Calculated properties

At the GGA-PBEsol level, MoNb2Si2 (P4/mbm) shows a bulk elastic modulus of 219 GPa.

According to GGA-PBEsol, In2Al2P3Sb (Pmm2) has a transverse wave speed cT in a polycrystalline solid of 2.813 km s⁻¹ and a Debye temperature derived from elastic moduli of 320.4 K.

At the r²SCAN level, intermetallic La2ScRhZn2 (I4/mmm) shows an electronic DOS in a window of about ±0.4 eV centered on the Fermi energy of 0.812 states/eV per atom and a frequency of the highest optical mode at Γ in the computed cell of 181.8 cm-1.

According to GGA-PBEsol, GaAl2As2Sb (I-4m2) (+2.25% uniaxial strain along [100], other dimensions held) has a strain energy of 4.360 meV atom⁻¹ and a uniaxial stress (tension positive) of 2.508 GPa.